DFT results

Compound  Case  Functional  Remark  Result
chlorine incorporated in place of oxygen in a low-density amorphous InGaZnO₄ network (mass density 5.53 g/cm³)  at an O site originally bonded to Ga at 1.87 Å, In at 2.11 Å, In at 2.24 Å, In at 2.42 Å, Fermi level at the conduction band minimum, against ½Cl2 and ½O2  DFT (r2SCAN)  a learned potential made the glass; not checked against measurements; one site in one model  defect formation energy, q = -1 3.66 eV
N/Ti-terminated TiN(100) with adsorbed NH₂NH  -  r2SCAN+rVV10//rev-vdW-DF2  the same calculation in rev-vdW-DF2 missed its lab check  E_f (vs. NH₃(g), H₂(g)) 0.93 eV
NH₂ on Ru(101̄5) with 5.9 preadsorbed C₂H₅ per nm²  1.35 nm² cell  r2SCAN+rVV10//rev-vdW-DF2  the same calculation in rev-vdW-DF2 missed its lab check on clean surfaces; the layer has a lower arrangement that the search missed; the search may have missed a lower arrangement of the layer  E_f (vs. NH₃(g), H₂(g)) -0.75 eV; weakening of adsorption relative to the clean surface (positive if weaker) 0.61 eV
substitutional N on the O site in amorphous In-Zn-O (In:Zn = 1:2)  mean over sites, Fermi level at the conduction band minimum, against ½N2 and ½O2  HISS  a learned potential made the glass; not checked against measurements, and a related check on crystals missed; a single hole may be bound too weakly  defect formation energy, q = 0 4.80 eV
Rh(cyclo[CCHCHCHCH])(cod) adsorbed on Rh(211)  cod: 1,5-cyclooctadiene  rev-vdW-DF2  this method missed its lab check  E_form (ref. Rh(s), CH₄(g), H₂(g)) 10.19 eV
near-interfacial H_i defect in an a-HfO₂/a-InGaZn₄O₇ stack  2.7 Å into the amorphous HfO2 from interface 1, bonded to 1 O at charge +1, bonded to 1 Ga + 1 Zn at charge -1, Fermi level at the VBM of amorphous InGaZn4O7, against H2 molecules  DFT (r2SCAN)  one site in one model; not checked against measurements  formation energy (q = +1) -2.39 eV; formation energy (q = 0) 2.24 eV
CH₂C(O)CHC(CH₂)O(ads) on the mixed Sc–Si termination of ScSi(010) (unit cell edges c < a < b)  -  rev-vdW-DF2  this method missed its lab check  formation energy referenced to gas-phase CH₄, H₂O and H₂ 2.37 eV
substitutional F on the O site in amorphous In-Ga-O (In:Ga = 2:1)  at an O site originally bonded to Ga at 1.83 Å, In at 2.03 Å, In at 2.11 Å, Fermi level at the conduction band minimum, against ½F2 and ½O2  HSE06 (relaxed in HSE06)  a learned potential made the glass; not checked against measurements; one site in one model  defect formation energy, q = +1 -0.94 eV
SiH₃SiHSiH₃ on a tetragonal MoSi₂(110) surface terminated by both Mo and Si atoms  -  RPBE//rev-vdW-DF2  the same calculation in rev-vdW-DF2 missed its lab check; an adsorbate has partly split; some starts fell apart, so it may be short-lived  E_f (vs. SiH₄(g), H₂(g)) -1.58 eV
interstitial N₂ molecule in amorphous In-Ga-Zn oxide (In:Ga:Zn = 2:1:2)  mean over sites beside voids, Fermi level at the conduction band minimum, against N2 gas  DD-PBE0  a learned potential made the glass; not checked against measurements; without dispersion  defect formation energy, q = 0 1.23 eV
Al(CH₃)₃Br* on Al-terminated Al₃Ta(110)  -  r2SCAN+rVV10//rev-vdW-DF2  the same calculation in rev-vdW-DF2 missed its lab check  ΔE_form (ref. Al(s), HBr(g), CH₄(g), H₂(g)) -0.37 eV
cyclo-CCHCHCHCH adsorbed on Ir(111)  -  RPBE//rev-vdW-DF2  the same calculation in rev-vdW-DF2 missed its lab check  E_f (vs. CH₄(g), H₂(g)) 6.67 eV